Simulation summary

r2SCAN meta-GGA gives Co₂Hf₃ (Immm) a ħω_p of 3.74 eV, a Fermi velocity v_F (rms) of 3.05 ×10⁵ m/s, a bulk resistivity × electron mean free path of 11.9 ×10⁻¹⁶ Ω m², an ω_p,min of 3.36 eV, a highest plasma frequency ω_p in any direction of 3.94 eV and a ρλ product along the best axis of 10.9 ×10⁻¹⁶ Ω m².
r2SCAN meta-GGA gives PdRhLa₂Ge₄ (Amm2) a ħω_p of 4.37 eV, a Fermi velocity v_F (rms) of 5.44 ×10⁵ m/s, a bulk resistivity × electron mean free path of 15.0 ×10⁻¹⁶ Ω m², an ω_p,min of 2.40 eV, a highest plasma frequency ω_p in any direction of 5.18 eV and a ρλ product along the best axis of 10.7 ×10⁻¹⁶ Ω m².
r2SCAN meta-GGA gives Au₄Ag₂Ca₃ (C2/m) a ħω_p of 4.91 eV, a Fermi velocity v_F (rms) of 8.04 ×10⁵ m/s, a bulk resistivity × electron mean free path of 17.0 ×10⁻¹⁶ Ω m², an ω_p,min of 4.04 eV, a highest plasma frequency ω_p in any direction of 5.48 eV and a ρλ product along the best axis of 13.6 ×10⁻¹⁶ Ω m².
r2SCAN meta-GGA gives Rh₆Mg₅Sc (Cmmm) a ħω_p of 5.95 eV, a Fermi velocity v_F (rms) of 6.87 ×10⁵ m/s, a bulk resistivity × electron mean free path of 9.82 ×10⁻¹⁶ Ω m², an ω_p,min of 5.74 eV, a highest plasma frequency ω_p in any direction of 6.20 eV and a ρλ product along the best axis of 9.23 ×10⁻¹⁶ Ω m².
r2SCAN meta-GGA predicts that GaPtRhMg (F4̄3m) has a ħω_p of 5.36 eV, a Fermi velocity v_F (rms) of 5.36 ×10⁵ m/s and a bulk resistivity × electron mean free path of 12.9 ×10⁻¹⁶ Ω m².
r2SCAN meta-GGA predicts that Pd₃SrB (I4mm) has a ħω_p of 4.16 eV, a Fermi velocity v_F (rms) of 5.52 ×10⁵ m/s, a bulk resistivity × electron mean free path of 17.4 ×10⁻¹⁶ Ω m², an ω_p,min of 3.68 eV, a highest plasma frequency ω_p in any direction of 4.99 eV and a ρλ product along the best axis of 12.1 ×10⁻¹⁶ Ω m².
r2SCAN meta-GGA gives Zn₈RhMg₃ (R3m) a ħω_p of 3.92 eV, a Fermi velocity v_F (rms) of 6.69 ×10⁵ m/s, a bulk resistivity × electron mean free path of 23.8 ×10⁻¹⁶ Ω m², an ω_p,min of 3.84 eV, a highest plasma frequency ω_p in any direction of 4.06 eV and a ρλ product along the best axis of 20.3 ×10⁻¹⁶ Ω m².
r2SCAN meta-GGA predicts that AgCu₂La (Cmcm) has a ħω_p of 3.65 eV, a Fermi velocity v_F (rms) of 4.64 ×10⁵ m/s, a bulk resistivity × electron mean free path of 18.3 ×10⁻¹⁶ Ω m², an ω_p,min of 3.34 eV, a highest plasma frequency ω_p in any direction of 3.88 eV and a ρλ product along the best axis of 15.7 ×10⁻¹⁶ Ω m².
r2SCAN meta-GGA predicts that Al₂FeTa₃C (Fd3̄m) has a ħω_p of 1.84 eV, a Fermi velocity v_F (rms) of 2.81 ×10⁵ m/s and a bulk resistivity × electron mean free path of 44.5 ×10⁻¹⁶ Ω m².
r²SCAN+rVV10 predicts that Cu2ZnTe3 (Cc) has a ħω_p of 3.83 eV, a Fermi velocity v_F (rms) of 4.71 ×10⁵ m/s, a bulk resistivity × electron mean free path of 17.4 ×10⁻¹⁶ Ω m², an ω_p,min of 3.73 eV, a highest plasma frequency ω_p in any direction of 3.91 eV and a ρλ product along the best axis of 16.7 ×10⁻¹⁶ Ω m².
r2SCAN meta-GGA predicts that Zn₃Sc₃C (Fd3̄m) has a ħω_p of 1.73 eV, a Fermi velocity v_F (rms) of 2.05 ×10⁵ m/s and a bulk resistivity × electron mean free path of 35.0 ×10⁻¹⁶ Ω m².
r2SCAN meta-GGA predicts that In₃Ni₂Zr₃ (P6̄2m) has a ħω_p of 2.90 eV, a Fermi velocity v_F (rms) of 3.14 ×10⁵ m/s, a bulk resistivity × electron mean free path of 19.3 ×10⁻¹⁶ Ω m², an ω_p,min of 2.24 eV, a highest plasma frequency ω_p in any direction of 3.90 eV and a ρλ product along the best axis of 11.8 ×10⁻¹⁶ Ω m².
r2SCAN meta-GGA gives Sr3CaIr2O9 (P21/c) a ħω_p of 1.50 eV, a Fermi velocity v_F (rms) of 2.47 ×10⁵ m/s, a bulk resistivity × electron mean free path of 56.3 ×10⁻¹⁶ Ω m², an ω_p,min of 0.70 eV, a highest plasma frequency ω_p in any direction of 1.81 eV and a ρλ product along the best axis of 38.8 ×10⁻¹⁶ Ω m².
r2SCAN meta-GGA predicts that Sc₈C₃O₄N (R3̄m) has a ħω_p of 3.50 eV, a Fermi velocity v_F (rms) of 6.53 ×10⁵ m/s, a bulk resistivity × electron mean free path of 26.4 ×10⁻¹⁶ Ω m², an ω_p,min of 3.37 eV, a highest plasma frequency ω_p in any direction of 3.57 eV and a ρλ product along the best axis of 25.5 ×10⁻¹⁶ Ω m².
r2SCAN meta-GGA gives Pd₂TmGe (Pnma) a ħω_p of 2.45 eV, a Fermi velocity v_F (rms) of 3.84 ×10⁵ m/s, a bulk resistivity × electron mean free path of 33.6 ×10⁻¹⁶ Ω m², an ω_p,min of 2.11 eV, a highest plasma frequency ω_p in any direction of 2.98 eV and a ρλ product along the best axis of 23.4 ×10⁻¹⁶ Ω m².
r2SCAN meta-GGA predicts that NiPd3Ga (C2/m) has a ħω_p of 4.97 eV, a Fermi velocity v_F (rms) of 4.90 ×10⁵ m/s, a bulk resistivity × electron mean free path of 11.8 ×10⁻¹⁶ Ω m², an ω_p,min of 4.69 eV, a highest plasma frequency ω_p in any direction of 5.24 eV and a ρλ product along the best axis of 9.94 ×10⁻¹⁶ Ω m².